Relaxed structures from a DFT study of interstitial H in amorphous In-Hf-Zn oxide (In:Hf:Zn = 3:1:2)

They can include metastable forms and reference structures, such as a clean host or a free molecule. Learned potentials proposed many of the starting structures, and made any amorphous part.

A periodic cell (HHf10In30O85Zn20, charge +1), relaxed in HSE06:
146
Lattice="12.2114 0 0 0 12.2114 0 0 0 12.2114" pbc="T T T"
O 1.299 8.739 0.032
O 0.485 11.752 0.149
O 3.771 10.607 0.216
O 3.925 1.484 0.381
O 8.858 5.101 0.398
Zn 7.546 10.192 0.618
Zn 5.006 12.084 0.553
In 9.312 7.789 0.792
In 1.776 1.293 0.888
O 7.401 2.703 0.868
O 9.422 9.903 0.936
Zn 7.947 0.762 0.98
In 6.163 6.701 0.977
O 4.259 7.59 0.986
Zn 10.67 1.906 1.079
In 0.193 7.221 1.123
Zn 4.979 9.386 1.101
O 11.6 5.124 1.165
O 1.962 6.254 1.161
In 1.81 10.367 1.224
Hf 5.385 2.7 1.347
O 2.334 3.361 1.449
O 6.143 4.773 1.767
O 5.984 0.817 1.983
Zn 0.522 3.947 2.024
O 0.121 1.897 2.123
O 7.803 7.327 2.162
In 8.413 4.219 2.28
O 10.934 8.01 2.272
O 6.363 9.868 2.446
O 2.088 12.021 2.438
O 8.498 11.913 2.583
In 3.125 7.111 2.652
O 9.772 2.662 2.75
O 1.949 8.875 2.796
Zn 9.718 10.295 2.85
O 4.844 2.885 3.306
O 3.627 5.183 3.406
O 5.327 7.253 3.549
In 6.701 11.625 3.601
In 2.759 3.261 3.674
O 9.81 5.372 3.698
In 0.454 0.467 3.798
Zn 5.636 5.068 3.787
Hf 7.038 8.37 3.816
O 10.938 11.437 3.827
Zn 9.574 0.887 3.866
O 0.781 4.376 3.982
O 7.328 4.028 4.175
In 10.572 7.377 4.161
O 9.053 8.884 4.226
In 11.057 3.602 4.272
H 3.288 5.475 4.265
O 2.146 1.508 4.541
Zn 3.313 12.061 4.595
In 6.22 2.168 4.733
O 5.234 0.224 4.789
O 2.472 7.011 4.817
Hf 1.871 9.157 4.844
O 7.888 0.88 4.935
O 3.682 10.039 4.895
O 11.164 1.615 5.037
O 1.198 11.064 5.142
O 12.01 8.593 5.153
O 6.867 9.889 5.224
Zn 4.385 7.106 5.287
In 8.564 5.255 5.413
O 7.403 7.184 5.549
Zn 11.331 10.598 5.551
O 3.089 3.85 5.791
O 5.364 5.484 5.887
O 10.173 3.934 6.149
In 1.523 5.262 6.088
O 9.901 6.974 6.143
In 5.142 10.325 6.365
Hf 8.707 8.632 6.577
O 9.378 10.67 6.647
In 2.169 2.111 6.694
O 5.955 2.574 6.719
O 0.555 3.449 6.685
O 3.309 0.307 6.766
O 5.021 8.109 6.755
In 8.156 0.119 6.863
O 1.947 8.735 6.903
Zn 4.527 4.07 7.139
Hf 11.272 2.111 7.159
In 12.101 8.202 7.302
O 0.623 0.859 7.36
O 8.086 5.119 7.444
O 0.079 6.067 7.41
Hf 6.356 6.434 7.421
O 12.025 10.389 7.416
In 1.763 11.193 7.473
O 9.171 1.75 7.637
O 6.319 11.646 7.592
In 4.921 1.063 7.847
O 2.759 6.166 7.799
In 10.423 5.114 7.865
O 3.777 10.162 8.003
O 7.543 8.021 8.138
O 10.131 8.675 8.09
In 7.442 3.199 8.221
Hf 3.516 8.075 8.153
O 3.55 2.627 8.461
O 5.792 4.698 8.565
In 10.452 10.873 8.706
O 11.148 3.263 8.825
O 5.251 7.173 9.071
O 6.544 1.569 9.237
In 1.337 5.984 9.338
O 11.232 0.547 9.442
O 0.358 7.83 9.403
O 8.632 11.763 9.367
O 1.738 11.002 9.657
O 10.221 5.827 9.751
Hf 6.723 11.848 9.849
O 5.955 9.956 9.893
O 4.552 0.206 9.963
In 10.434 7.92 10.015
O 8.477 3.352 10.065
Zn 4.829 5.373 10.145
O 3.103 8.515 10.093
In 9.667 1.646 10.199
Zn 0.232 2.945 10.235
Hf 6.747 8.132 10.209
In 3.768 10.507 10.162
Zn 0.641 0.155 10.448
Zn 0.835 9.417 10.449
In 3.818 2.139 10.523
O 11.078 9.971 10.519
O 0.546 4.807 10.836
O 3.035 5.701 10.758
O 8.597 8.139 10.939
O 1.685 1.87 10.954
O 6.441 6.122 11.18
O 5.154 3.527 11.505
In 7.256 4.163 11.474
O 10.898 2.923 11.602
Hf 10.677 4.952 11.583
Zn 2.906 7.482 11.752
O 10.93 7.087 11.889
O 6.829 11.783 11.897
Zn 10.644 11.11 12.054
O 9.665 0.619 12.161
Zn 2.151 4.697 12.182
O 6.438 8.675 12.193

A periodic cell (HHf10In30O85Zn20, charge +1), relaxed in r2SCAN:
146
Lattice="12.2114 0 0 0 12.2114 0 0 0 12.2114" pbc="T T T"
O 6.4 8.679 0.011
O 1.272 8.754 0.02
O 0.501 11.754 0.167
O 3.764 10.622 0.255
O 3.958 1.476 0.39
O 8.857 5.171 0.385
Zn 7.544 10.168 0.629
Zn 5.024 12.066 0.609
O 7.426 2.655 0.829
In 9.279 7.713 0.787
In 1.797 1.279 0.905
O 9.416 9.855 0.923
Zn 7.966 0.731 0.994
In 6.095 6.715 1.044
O 4.194 7.61 1.029
Zn 10.669 1.888 1.08
O 1.93 6.244 1.053
In 0.166 7.217 1.122
O 11.531 5.107 1.152
Zn 4.948 9.385 1.168
Hf 5.413 2.687 1.35
In 1.798 10.341 1.262
O 2.292 3.353 1.389
O 6.237 4.732 1.691
O 6.032 0.792 2.008
Zn 0.483 3.919 1.952
O 0.111 1.878 2.127
O 7.795 7.304 2.195
In 8.432 4.239 2.27
O 10.904 8.015 2.281
O 6.368 9.854 2.468
O 2.143 11.998 2.486
O 8.554 11.872 2.576
O 9.771 2.657 2.741
In 3.037 6.966 2.679
O 1.897 8.81 2.803
Zn 9.772 10.222 2.835
O 4.864 2.814 3.291
O 3.747 5.173 3.259
In 2.807 3.415 3.648
O 5.373 7.243 3.567
In 6.76 11.603 3.61
Zn 5.602 5.047 3.743
O 9.792 5.371 3.711
In 0.467 0.488 3.821
Zn 9.608 0.854 3.839
Hf 7.037 8.35 3.839
O 10.975 11.398 3.796
O 0.742 4.472 3.889
O 7.295 4.023 4.153
In 10.583 7.352 4.184
In 11.064 3.589 4.284
O 9.08 8.871 4.269
O 2.179 1.594 4.474
Zn 3.32 12.101 4.459
In 6.243 2.144 4.709
O 5.252 0.16 4.812
Hf 1.882 9.156 4.834
O 3.668 10.064 4.839
O 7.921 0.876 4.918
O 2.377 7.015 4.851
O 11.129 1.578 5.039
Zn 4.298 6.907 5.234
O 12.007 8.614 5.161
O 1.203 11.081 5.168
O 6.919 9.885 5.264
In 8.505 5.237 5.414
Zn 11.328 10.612 5.545
O 7.428 7.187 5.578
O 3.098 3.898 5.826
In 1.461 5.271 5.868
O 5.425 5.442 5.896
O 10.106 3.916 6.142
O 9.931 6.952 6.206
In 5.145 10.405 6.282
O 0.485 3.45 6.465
In 2.17 2.155 6.635
Hf 8.703 8.665 6.58
O 3.319 0.339 6.718
O 6.022 2.525 6.724
O 4.971 8.067 6.663
O 9.391 10.716 6.657
In 8.154 0.163 6.869
O 1.97 8.713 6.922
Zn 4.641 3.975 7.036
Hf 11.258 2.139 7.173
In 12.098 8.223 7.294
O 0.644 0.923 7.372
O 0.176 6.072 7.387
Hf 6.342 6.48 7.416
O 12.039 10.417 7.413
In 1.76 11.264 7.448
O 8.066 5.152 7.475
O 6.333 11.661 7.617
O 9.172 1.779 7.703
In 10.424 5.198 7.787
In 4.909 1.057 7.872
O 2.801 6.16 7.856
O 3.831 10.238 7.995
O 7.519 8.076 8.137
Hf 3.571 8.238 8.139
O 10.126 8.718 8.092
H 3.474 5.563 8.217
In 7.458 3.237 8.268
O 3.555 2.654 8.447
O 5.728 4.721 8.561
In 10.458 10.912 8.698
O 11.248 3.365 8.765
O 5.219 7.202 9.053
O 6.562 1.601 9.295
O 11.241 0.613 9.418
In 1.215 5.99 9.365
O 0.351 7.872 9.394
O 8.642 11.792 9.423
O 1.738 11.033 9.642
O 10.284 5.865 9.704
O 5.923 9.973 9.918
Hf 6.717 11.859 9.873
O 4.548 0.232 9.963
In 10.417 7.964 10.023
O 8.531 3.428 10.105
O 3.103 8.55 10.107
In 9.605 1.609 10.225
Zn 0.22 2.907 10.222
Zn 4.841 5.346 10.214
Hf 6.708 8.143 10.236
In 3.753 10.546 10.229
Zn 0.846 9.447 10.448
Zn 0.618 0.16 10.461
In 3.804 2.168 10.527
O 11.089 10.008 10.52
O 3.002 5.697 10.684
O 0.525 4.773 10.868
O 8.566 8.139 10.931
O 1.682 1.86 10.951
O 6.398 6.16 11.204
O 5.124 3.572 11.505
In 7.245 4.198 11.515
Hf 10.653 4.929 11.535
O 10.882 2.894 11.588
Zn 2.884 7.483 11.753
O 10.924 7.08 11.865
O 6.827 11.766 11.914
Zn 2.163 4.661 12.135
Zn 10.639 11.081 12.084
O 9.677 0.584 12.179

A periodic cell (HHf10In30O85Zn20, charge +1), relaxed in HSE06:
146
Lattice="12.2114 0 0 0 12.2114 0 0 0 12.2114" pbc="T T T"
O 1.279 8.755 0.034
O 0.513 11.742 0.164
O 3.77 10.609 0.253
O 3.948 1.477 0.38
O 8.866 5.119 0.385
Zn 7.536 10.165 0.626
Zn 5.02 12.07 0.578
O 7.406 2.66 0.837
In 9.299 7.755 0.8
In 1.796 1.288 0.905
O 9.418 9.875 0.941
Zn 7.955 0.736 0.981
In 6.121 6.708 1.018
O 4.218 7.578 1.031
Zn 10.669 1.907 1.068
O 11.569 5.106 1.14
O 1.932 6.254 1.077
In 0.171 7.215 1.111
Zn 4.947 9.361 1.162
Hf 5.401 2.686 1.347
In 1.81 10.347 1.263
O 2.312 3.356 1.402
O 6.23 4.742 1.7
O 6.005 0.795 1.996
Zn 0.509 3.922 1.974
O 0.114 1.883 2.111
O 7.798 7.32 2.171
In 8.415 4.235 2.27
O 10.924 7.987 2.284
O 6.368 9.859 2.458
O 2.113 12.01 2.471
O 8.523 11.891 2.581
O 9.766 2.673 2.73
In 3.053 6.972 2.683
O 1.951 8.828 2.811
Zn 9.741 10.266 2.856
O 4.876 2.833 3.297
O 3.725 5.189 3.317
O 5.371 7.253 3.575
In 6.728 11.612 3.595
In 2.82 3.413 3.669
Zn 5.603 5.043 3.733
O 9.78 5.383 3.71
In 0.468 0.501 3.81
Zn 9.593 0.874 3.842
Hf 7.033 8.351 3.833
O 10.964 11.431 3.808
O 0.727 4.453 3.913
O 7.31 4.022 4.156
In 10.575 7.364 4.185
In 11.037 3.61 4.258
O 9.078 8.874 4.264
O 2.171 1.602 4.483
Zn 3.312 12.111 4.521
In 6.248 2.147 4.711
O 5.253 0.18 4.807
Hf 1.884 9.156 4.843
O 7.908 0.871 4.92
O 2.361 7.019 4.864
O 3.661 10.079 4.875
O 11.142 1.617 5.012
Zn 4.29 6.883 5.234
O 12.007 8.61 5.17
O 6.9 9.886 5.239
O 1.194 11.083 5.162
In 8.511 5.242 5.415
Zn 11.339 10.61 5.541
O 7.434 7.186 5.575
O 3.08 3.894 5.841
In 1.451 5.267 5.869
O 5.43 5.434 5.894
O 10.131 3.941 6.134
O 9.931 6.944 6.195
In 5.155 10.374 6.288
O 0.5 3.469 6.52
Hf 8.716 8.645 6.585
O 3.292 0.344 6.734
In 2.154 2.157 6.652
O 6.004 2.519 6.714
O 4.969 8.051 6.666
O 9.379 10.696 6.673
In 8.152 0.144 6.858
O 1.97 8.73 6.937
Zn 4.635 3.969 7.033
Hf 11.245 2.16 7.137
In 12.111 8.23 7.304
O 0.615 0.924 7.355
O 0.183 6.082 7.394
Hf 6.341 6.468 7.412
O 12.031 10.417 7.42
O 8.06 5.126 7.461
In 1.739 11.272 7.451
O 6.33 11.656 7.597
O 9.166 1.767 7.652
In 10.441 5.191 7.795
In 4.904 1.045 7.858
O 2.808 6.171 7.878
O 3.849 10.236 7.995
O 7.533 8.052 8.139
Hf 3.579 8.245 8.145
O 10.141 8.698 8.091
In 7.447 3.217 8.248
H 3.489 5.595 8.246
O 3.553 2.624 8.455
O 5.718 4.721 8.552
In 10.456 10.908 8.705
O 11.208 3.338 8.765
O 5.231 7.205 9.056
O 6.539 1.584 9.254
In 1.229 6.006 9.368
O 0.351 7.868 9.403
O 8.643 11.803 9.407
O 11.242 0.58 9.458
O 1.748 11.023 9.633
O 10.283 5.858 9.706
O 5.943 9.966 9.908
Hf 6.718 11.856 9.854
O 4.553 0.217 9.97
In 10.413 7.952 10.021
O 8.488 3.371 10.086
O 3.116 8.555 10.11
In 9.628 1.613 10.219
Zn 0.216 2.912 10.212
Zn 4.852 5.341 10.222
Hf 6.723 8.139 10.229
In 3.759 10.541 10.221
Zn 0.643 0.156 10.469
In 3.809 2.149 10.521
Zn 0.837 9.448 10.459
O 11.076 9.994 10.516
O 3.007 5.707 10.691
O 0.533 4.777 10.844
O 8.576 8.143 10.944
O 1.688 1.866 10.955
O 6.425 6.137 11.197
O 5.133 3.554 11.495
In 7.257 4.173 11.508
Hf 10.668 4.94 11.55
O 10.88 2.908 11.574
Zn 2.897 7.487 11.76
O 10.914 7.086 11.873
O 6.83 11.766 11.9
Zn 2.156 4.678 12.143
Zn 10.642 11.093 12.075
O 9.675 0.599 12.174
O 6.4 8.67 12.209

A periodic cell (HHf10In30O85Zn20, charge +1), relaxed in r2SCAN:
146
Lattice="12.2114 0 0 0 12.2114 0 0 0 12.2114" pbc="T T T"
O 6.403 8.714 0.026
Zn 7.813 10.072 0.052
O 0.561 11.752 0.134
O 3.797 10.568 0.181
O 3.92 1.465 0.382
O 8.859 5.18 0.405
Zn 5.029 12.053 0.394
O 7.442 2.652 0.844
Zn 8.001 0.724 0.904
In 1.785 1.29 0.903
In 9.304 7.717 0.885
O 9.5 9.879 0.925
In 6.112 6.75 1.044
O 4.214 7.656 1.05
Zn 10.691 1.904 1.103
O 1.944 6.243 1.123
O 11.561 5.122 1.161
In 0.183 7.233 1.152
Zn 5.031 9.445 1.215
In 1.857 10.318 1.21
Hf 5.411 2.678 1.315
O 2.299 3.367 1.412
O 6.227 4.739 1.659
O 5.965 0.759 1.859
Zn 0.497 3.944 2.006
O 0.13 1.861 2.154
O 7.776 7.331 2.23
In 8.457 4.228 2.271
O 10.912 8.007 2.324
O 8.536 11.942 2.536
O 2.162 11.977 2.452
In 3.075 6.995 2.702
O 6.178 9.839 2.741
O 9.804 2.667 2.763
O 1.886 8.817 2.78
Zn 9.672 10.28 2.844
O 4.876 2.813 3.266
O 3.735 5.202 3.433
In 6.685 11.737 3.424
Zn 5.659 5.023 3.624
O 5.39 7.137 3.583
In 2.806 3.403 3.683
O 9.803 5.379 3.724
Zn 9.584 0.892 3.84
O 10.907 11.432 3.804
In 0.434 0.483 3.851
Hf 6.962 8.348 3.911
O 0.775 4.418 3.954
O 7.313 4.02 4.144
Zn 3.305 12.045 4.14
In 10.523 7.395 4.221
In 11.081 3.603 4.323
O 8.978 8.927 4.288
O 2.205 1.538 4.462
O 5.198 0.201 4.714
In 6.194 2.23 4.789
Hf 1.858 9.143 4.825
O 3.621 10.112 4.808
O 7.847 0.891 4.869
O 2.356 7.036 4.871
O 11.127 1.585 5.082
O 1.147 11.074 5.137
Zn 4.222 6.518 5.197
O 11.983 8.627 5.155
In 8.532 5.221 5.429
Zn 11.282 10.596 5.529
O 7.422 7.085 5.622
O 6.684 9.567 5.638
O 3.117 3.827 5.846
In 1.514 5.264 6.017
O 5.459 5.283 6.009
O 10.145 3.928 6.169
O 9.913 7.015 6.231
H 5.628 8.498 6.213
In 4.992 10.79 6.248
In 2.206 2.072 6.603
O 0.537 3.416 6.584
O 4.957 7.843 6.58
Hf 8.617 8.654 6.632
O 9.324 10.696 6.632
In 8.178 0.188 6.806
O 3.41 0.267 6.832
O 6.011 2.546 6.797
O 1.923 8.821 6.929
Hf 11.307 2.107 7.216
O 0.692 0.862 7.346
Zn 4.492 4.059 7.267
In 12.034 8.21 7.292
O 0.096 6.065 7.399
O 11.979 10.412 7.391
In 1.749 11.17 7.401
O 8.124 5.092 7.507
Hf 6.384 6.319 7.485
O 6.35 11.78 7.615
O 9.178 1.773 7.684
O 2.78 6.158 7.754
In 10.412 5.175 7.862
In 4.918 1.161 7.988
O 3.935 10.086 7.953
Hf 3.516 8.076 8.104
O 10.063 8.752 8.146
O 7.511 7.967 8.208
In 7.507 3.192 8.301
O 3.518 2.69 8.511
O 5.836 4.652 8.696
In 10.447 10.904 8.704
O 11.193 3.338 8.82
O 5.214 7.169 9.045
In 1.341 5.997 9.307
O 11.274 0.629 9.358
O 6.56 1.635 9.392
O 0.32 7.839 9.383
O 8.675 11.806 9.444
O 1.769 11.003 9.591
O 10.166 5.893 9.761
Hf 6.748 11.873 9.811
O 5.963 9.966 9.906
O 4.553 0.218 10.021
O 3.061 8.491 10.046
O 8.565 3.412 10.146
In 10.416 7.987 10.062
In 3.789 10.482 10.121
In 9.68 1.629 10.245
Zn 0.241 2.964 10.237
Zn 4.813 5.375 10.202
Hf 6.696 8.124 10.21
Zn 0.666 0.155 10.395
Zn 0.877 9.41 10.4
O 11.138 10.031 10.522
In 3.774 2.185 10.572
O 0.524 4.84 10.829
O 3.023 5.711 10.757
O 1.661 1.868 10.949
O 8.558 8.349 10.979
O 6.421 6.183 11.21
O 5.129 3.561 11.536
In 7.243 4.206 11.508
Hf 10.66 4.952 11.548
O 10.923 2.92 11.627
Zn 2.909 7.496 11.772
O 6.912 11.751 11.845
O 10.902 7.103 11.908
Zn 10.775 11.095 12.117
O 9.754 0.582 12.174
Zn 2.127 4.69 12.164
O 1.284 8.729 12.206

A periodic cell (HHf10In30O85Zn20, charge +1), relaxed in HSE06:
146
Lattice="12.2114 0 0 0 12.2114 0 0 0 12.2114" pbc="T T T"
O 1.293 8.737 0.011
O 6.407 8.696 0.015
Zn 7.82 10.062 0.007
O 0.587 11.746 0.138
O 3.81 10.553 0.185
O 3.911 1.467 0.368
O 8.866 5.12 0.406
Zn 5.027 12.058 0.353
Zn 7.996 0.725 0.884
In 1.791 1.297 0.905
O 7.418 2.649 0.852
In 9.322 7.767 0.915
O 9.497 9.903 0.938
In 6.134 6.735 1.022
Zn 10.697 1.925 1.094
O 1.944 6.258 1.143
In 0.189 7.238 1.143
O 4.238 7.626 1.058
O 11.599 5.129 1.156
Zn 5.043 9.421 1.214
In 1.881 10.326 1.217
Hf 5.396 2.678 1.315
O 2.317 3.37 1.422
O 6.224 4.741 1.667
O 5.934 0.757 1.844
Zn 0.525 3.949 2.025
O 0.138 1.862 2.139
O 7.776 7.338 2.211
In 8.438 4.222 2.274
O 10.935 7.988 2.334
O 2.155 11.987 2.454
O 8.507 11.968 2.537
In 3.088 6.997 2.708
O 9.804 2.687 2.754
O 1.932 8.83 2.788
O 6.179 9.842 2.754
Zn 9.642 10.325 2.857
O 4.885 2.819 3.278
In 6.657 11.751 3.399
O 3.727 5.208 3.454
Zn 5.659 5.022 3.629
O 5.388 7.137 3.595
In 2.814 3.409 3.707
O 9.796 5.392 3.727
In 0.43 0.5 3.845
Zn 9.568 0.918 3.84
O 10.893 11.469 3.812
Hf 6.957 8.344 3.913
O 0.769 4.401 3.974
O 7.328 4.017 4.151
In 10.514 7.41 4.226
Zn 3.288 12.047 4.164
In 11.063 3.631 4.3
O 8.972 8.93 4.274
O 2.195 1.55 4.471
O 5.198 0.191 4.718
In 6.204 2.227 4.788
Hf 1.853 9.142 4.833
O 3.608 10.118 4.83
O 7.835 0.884 4.872
O 2.344 7.037 4.884
O 11.14 1.63 5.054
O 1.131 11.076 5.124
Zn 4.216 6.513 5.202
O 11.98 8.625 5.167
In 8.542 5.225 5.432
Zn 11.278 10.597 5.524
O 7.427 7.074 5.621
O 6.675 9.536 5.649
O 3.098 3.828 5.861
In 1.507 5.27 6.043
O 5.46 5.274 6.003
O 10.175 3.955 6.165
O 9.906 7.023 6.219
H 5.629 8.474 6.224
In 4.998 10.772 6.241
In 2.189 2.073 6.612
O 0.554 3.438 6.64
O 4.959 7.823 6.588
Hf 8.615 8.641 6.638
O 9.314 10.68 6.633
In 8.179 0.168 6.798
O 3.38 0.261 6.842
O 5.991 2.531 6.784
O 1.92 8.849 6.944
Hf 11.291 2.137 7.179
O 0.657 0.869 7.32
Zn 4.505 4.03 7.252
In 12.036 8.221 7.304
O 0.081 6.081 7.409
O 11.964 10.415 7.395
In 1.717 11.184 7.394
O 8.125 5.064 7.497
Hf 6.385 6.301 7.48
O 9.169 1.77 7.63
O 6.347 11.777 7.594
O 2.756 6.177 7.766
In 10.416 5.166 7.881
In 4.906 1.14 7.97
O 3.976 10.072 7.954
Hf 3.521 8.085 8.106
O 7.52 7.937 8.213
O 10.067 8.746 8.154
In 7.494 3.169 8.283
O 3.522 2.66 8.514
O 5.831 4.643 8.682
In 10.447 10.9 8.717
O 11.157 3.313 8.823
O 5.22 7.163 9.046
In 1.343 6.02 9.317
O 11.277 0.598 9.399
O 6.53 1.618 9.354
O 0.315 7.843 9.394
O 8.673 11.813 9.411
O 1.782 10.998 9.575
O 10.17 5.891 9.773
Hf 6.75 11.869 9.787
O 5.985 9.958 9.904
O 4.557 0.2 10.029
O 3.071 8.497 10.049
O 8.521 3.355 10.129
In 10.411 7.983 10.067
In 3.798 10.474 10.107
In 9.71 1.643 10.243
Zn 0.241 2.974 10.231
Zn 4.822 5.375 10.2
Hf 6.704 8.112 10.204
Zn 0.694 0.154 10.404
Zn 0.876 9.414 10.41
O 11.133 10.022 10.526
In 3.783 2.169 10.563
O 0.53 4.846 10.811
O 3.027 5.724 10.761
O 1.67 1.878 10.95
O 8.563 8.369 10.983
O 6.446 6.157 11.204
O 5.137 3.545 11.527
In 7.253 4.178 11.506
O 10.923 2.939 11.618
Hf 10.674 4.969 11.572
Zn 2.923 7.504 11.782
O 6.923 11.752 11.823
O 10.882 7.117 11.927
Zn 10.785 11.111 12.112
O 9.759 0.599 12.167
Zn 2.128 4.71 12.171

A periodic cell (HHf10In30O85Zn20, charge -1), relaxed in r2SCAN:
146
Lattice="12.2114 0 0 0 12.2114 0 0 0 12.2114" pbc="T T T"
O 1.299 8.835 0.007
O 9.803 0.601 0.223
O 3.78 10.678 0.194
O 0.616 11.825 0.274
O 3.958 1.506 0.377
O 8.893 5.242 0.392
Zn 5.081 12.114 0.457
Zn 7.55 10.185 0.628
O 7.476 2.711 0.818
In 9.271 7.735 0.767
O 9.42 9.869 0.9
Zn 7.997 0.731 0.98
In 1.847 1.354 0.955
In 6.07 6.771 1.016
O 4.175 7.678 1.007
O 1.93 6.293 1.051
In 0.21 7.356 1.137
Zn 4.958 9.445 1.089
Zn 10.74 1.926 1.207
O 11.607 5.219 1.173
Hf 5.433 2.712 1.314
In 1.875 10.405 1.263
O 2.324 3.43 1.402
O 6.22 4.77 1.631
O 6.053 0.829 1.922
Zn 0.538 4.04 2.025
O 0.188 1.983 2.191
In 8.44 4.244 2.246
O 7.766 7.315 2.156
O 10.891 8.05 2.269
O 6.343 9.882 2.408
O 2.217 12.045 2.543
O 8.493 11.857 2.619
In 3.046 7.02 2.667
O 9.761 2.669 2.808
O 1.83 8.838 2.761
Zn 9.735 10.241 2.826
O 4.871 2.863 3.248
O 3.72 5.222 3.288
O 5.344 7.266 3.523
In 6.678 11.638 3.58
In 2.813 3.45 3.685
Zn 5.587 5.078 3.712
O 9.784 5.346 3.691
O 10.959 11.455 3.728
In 0.471 0.501 3.81
Hf 7.017 8.389 3.809
Zn 9.578 0.846 3.866
O 0.719 4.529 3.971
O 7.279 4.062 4.112
In 10.576 7.329 4.141
O 9.028 8.799 4.163
In 11.052 3.622 4.312
Zn 3.318 12.167 4.403
O 2.15 1.642 4.504
O 5.207 0.289 4.737
In 6.239 2.2 4.725
O 2.349 7.088 4.819
Hf 1.819 9.197 4.806
O 3.597 10.129 4.782
O 7.905 0.903 4.974
O 11.212 1.619 5.006
O 6.79 9.963 5.14
Zn 4.257 6.903 5.199
O 11.962 8.605 5.151
O 1.094 11.098 5.175
In 8.474 5.242 5.399
Zn 11.261 10.602 5.516
O 7.367 7.215 5.554
O 3.061 3.914 5.807
O 5.392 5.47 5.868
In 1.494 5.347 5.988
O 9.885 6.828 6.1
O 10.01 3.804 6.192
In 5.044 10.33 6.275
O 9.419 10.452 6.281
O 0.512 3.52 6.63
O 4.898 8.088 6.636
Hf 8.766 8.554 6.578
O 3.274 0.343 6.699
In 2.153 2.172 6.669
O 5.884 2.693 6.68
In 8.135 12.005 6.761
O 1.917 8.83 6.878
Hf 11.267 2.069 7.105
Zn 4.452 4.146 7.122
In 12.109 8.253 7.309
O 8.008 5.187 7.449
O 0.054 6.088 7.397
Hf 6.276 6.547 7.377
O 9.743 0.839 7.545
O 0.647 0.932 7.502
O 11.981 10.458 7.468
In 1.748 11.234 7.451
O 6.215 11.619 7.489
In 4.92 1.073 7.773
In 10.372 5.127 7.834
O 2.738 6.219 7.756
O 10.155 8.559 8.029
O 3.756 10.197 7.977
Hf 3.469 8.12 8.136
O 7.506 8.062 8.12
In 7.211 3.403 8.302
O 3.549 2.657 8.437
O 5.65 4.818 8.565
In 10.507 11.201 8.722
O 10.989 3.191 8.823
O 8.443 11.047 8.94
O 6.683 1.529 8.966
O 5.207 7.284 9.043
In 1.289 5.982 9.283
O 0.397 7.881 9.399
O 10.309 5.892 9.723
O 1.782 11.075 9.661
Hf 6.868 11.861 9.775
O 4.641 0.291 9.938
O 11.267 0.629 9.871
O 5.915 10.013 9.921
O 8.422 3.596 10.012
In 10.44 8.031 10.003
O 3.082 8.578 10.085
In 3.821 10.572 10.138
Zn 0.16 2.871 10.19
Zn 4.777 5.458 10.176
Hf 6.729 8.204 10.185
In 9.657 1.853 10.404
Zn 0.872 9.477 10.414
H 8.289 0.793 10.5
In 3.796 2.18 10.501
O 11.108 10.06 10.496
Zn 0.753 0.171 10.587
O 2.983 5.748 10.72
O 0.529 4.751 10.772
O 8.581 8.111 10.916
O 1.695 1.949 10.979
O 6.357 6.215 11.176
O 5.165 3.55 11.456
In 7.245 4.302 11.53
Hf 10.725 5.051 11.57
O 10.864 3.02 11.715
Zn 2.87 7.535 11.733
O 10.975 7.172 11.861
O 6.868 11.748 11.87
Zn 2.115 4.697 12.121
Zn 10.651 11.136 12.051
O 6.412 8.699 12.187
